DFT results

[r2SCAN] Ge2 I1 P1 Zr2 (No. 99) (remark: doubtful: it includes the strain energy of another functional's geometry): ΔE_f = -0.8 eV per atom
[PBE] Ir2 O8 Ru1 Ti1 (No. 35): maximum first-shell bond length around oxygen = 2.041 Å